Computed values

According to r²SCAN ΔSCF, an O atom (of a hydroxyl; neighbours Ga at 1.98 Å (which has 5 O), In at 2.14 Å (6 O); H at 0.988 Å; 0.99 Å from the defect) at interstitial H (charge -1; as a hydroxyl; nearest metals Ga at 2.5 Å, In at 2.6 Å, Zn at 2.8 Å, Zn at 2.9 Å and In at 3.1 Å) in InGaZnO4 (amorphous) (remark: a learned potential made the glass; it may ionize in a larger cell; metals trap two of the electrons, and in HSE06 such forms are almost never as stable as charge +1; without the cell's charged background, about 0.2 eV higher per unit of positive charge) has an O 1s chemical shift in binding energy, referenced to the average of all O sites in the defect-free film of 0.80 eV.
According to r²SCAN, Si DB with Si_2O backbonding near the interface of ZrO2/SiO2/Si(001) (0.5 Å into the Si from interface 4, the lower (001) face of Si against SiO2) (remark: one site in one model; one charge is only metastable; the same calculation in HSE06 failed its lab check) has a (+1/0) charge transition level above the Si VBM of -0.03 eV and a (0/-1) charge transition level above the Si VBM of 0.83 eV.
According to RPA@PBEsol//r²SCAN+rVV10, TiCl4 adsorbed on bare GaN(10-10) (coverage 1.01 per nm², intact) (remark: not checked against measurements; partly dissociated, with a bond stretched by over 18%) has an adsorption energy (negative if bound) of -3.27 eV.
According to RPBE, Mo/Rh(111) (single Mo adatom, 0.25 ML O) (remark: the same calculation in r2SCAN+rVV10 missed its lab check on metal adatoms; a lower site may have been missed; the adatom is metastable, as it's lower once it enters or rearranges the surface; the added element's arrangement is assumed) has an E_ads (vs. isolated atom, negative = bound) of -3.265 eV.
At the r²SCAN level, a nearest-neighbor H_i–Al_Ti pair in anatase TiO2 [I4_1/amd] (charge 0, C1 symmetry, local vibrational mode: the highest of 2, mainly a stretch of O-H) shows a wave number within the harmonic approximation of 3578 cm-1, a harmonic frequency with the defect's H replaced by D of 2601 cm-1 and an ω_harm (¹⁶O→¹⁸O, one O at 0.98 Å from defect H) of 3567 cm-1.
At the DD-r²SCAN level, Ti_Ge in rutile GeO2 [P4_2/mnm] (net spin 0 μB at charge 0 and 1 μB at charge -1) (remark: such barriers missed their lab check, and real ones can be far lower) shows a classical activation energy for electron capture at charge 0, from the CC diagram of 0.00 eV and a ΔEb for e⁻ capture (Marcus), initial charge state 0 of 0.00 eV.
At the r²SCAN+rVV10 level, pseudomorphic Ru on Nb(110) (3 monolayers) shows an electron work function of 4.60 eV, a nearest-neighbour distance between first-layer atoms and substrate Nb atoms of 2.64 Å, an atoms-in-molecules (AIM) charge per atom of the first layer of -0.45 e, a layer-resolved Hirshfeld spin moment per atom of the top layer, absolute value of 0.93 Bohr magnetons and a top-layer d-band center, εd − EF of -1.33 eV.
According to RPBE ΔSCF on r²SCAN+rVV10 geometries, a C atom (in C5H13O2Si; bonded to 2 H, C and Si) of reacted Si(nPr)(OMe)3 (split into C5H13O2Si (on Mo) and CH3O (on Mo)) on pristine molybdenum (110) substrate (coverage 0.65 per nm²) (remark: not checked against measurements; other products may be lower) has a core-level C 1s binding-energy shift (relative to C bonded to 2 H, C and Si in gaseous Si(nPr)(OMe)3, after adding the adsorbate-free surface's work function) of -1.21 eV.
According to r²SCAN+rVV10, HfCl4 adsorbed on a full inhibitor layer of (dimethylamino)trimethylsilane (bound by SiMe3(NMe2) → SiC5H14N* + ½ H2; 2.0 per nm²), less one molecule per cell, on bare W(110) (1.48 nm² cell) (remark: not checked against measurements) has a molecular adsorption energy (negative if bound) of -3.66 eV.
According to binary-encounter-Bethe (BEB) theory on Hartree-Fock orbitals with an ωB97M-V threshold, gaseous n-C3F7OCF=CF2 (name: perfluoro(propyl vinyl ether)) (remark: not checked against measurements) has a kiz (Maxwellian, Te = 2 eV) of 7.1e-17 m³/s, a kiz (Maxwellian, Te = 3 eV) of 6.9e-16 m³/s, a kiz (Maxwellian, Te = 5 eV) of 6.5e-15 m³/s and a kiz (Maxwellian, Te = 10 eV) of 5.5e-14 m³/s.
At the r²SCAN ΔSCF on r²SCAN+rVV10 geometries level, a surface Hf atom (bonded to 6 O, and to F of the adsorbate; 0.9 Å below the adsorbate-free surface's top heavy atom; one of 2 alike) beside reacted hexafluorobutadiene (split into C4F5 (on Hf and O) and F (on Hf)) on clean monoclinic HfO2(-111) slab (coverage 0.76 per nm²) (remark: its lab check passed, but had no case like this; other products may be lower; less sure for a transition metal in a compound) shows a Hf 4f7/2 core-level shift with respect to the substrate line of 0.16 eV, a ΔBE_initial(Hf 4f7/2) vs. substrate peak of -0.09 eV and a final-state component of the Hf 4f7/2 CLS (referenced to the substrate line) of 0.25 eV.
According to ωB97M-V//ωB97X-D3(BJ), the breakup of the free negative ion HCOF⁻ into FCO and H⁻ fragments (remark: not checked against measurements; the ion is at best metastable) has a reaction energy for dissociation at 0 K of 2.93 eV.
At the scalar-relativistic ωB97M-V level, an isolated pair of neutral N and Na atoms (lowest electronic state found, relative to the separate atoms) (remark: not checked against measurements) shows an interaction energy ΔE_int at 0.3 Å of 845.1 eV, an interaction energy ΔE_int at 0.35 Å of 591.8 eV, an interaction energy ΔE_int at 0.4 Å of 420.5 eV, an interaction energy ΔE_int at 0.45 Å of 303.3 eV, an interaction energy ΔE_int at 0.5 Å of 221.7 eV and an interaction energy ΔE_int at 0.6 Å of 123.6 eV.
At the r²SCAN level, the V_O+H complex in a-GaZnO with Ga:Zn = 1:1 (charge -1, with H bonded to Zn at 1.63 Å, Zn at 1.77 Å, and 2.60 Å from the nearest O) (remark: a learned potential made the glass; this method's wavenumbers just missed their lab check) shows a highest harmonic vibrational frequency of H of 1580 cm-1 and a H Bader charge of -0.42 e.
At the r²SCAN on HSE06 geometries level, O on N's site in BN [F-43m] (charge 0, spin 1/2, about Td symmetry, nucleus: B with 4 N at 1.56 to 1.58 Å, 2.49 Å from the atom with the most spin, mean of 12 alike) (remark: this charge is never the stable one; may not be the lowest state of this charge; not fully relaxed; the cell is far too small for this state; in a test radical the isotropic part was over 25% off the all-electron value) shows an isotropic component of the boron-11 hyperfine interaction of 1.23 MHz and a b(¹¹B) (A∥ = a + 2b) of 0.38 MHz.
According to HSE06-D3//r²SCAN+rVV10, the β-Si3N4(0001) surface bearing 6.0 NH2 and 6.0 NH per nm², with adsorbed HCl (coverage 0.67 per nm², reacted: split into Cl (unbound) and H (on N), 1 Cl-H bond opened) (remark: not checked against measurements; other products may be lower) has a reactive chemisorption energy, gas-phase reference (negative = exothermic) of -1.08 eV.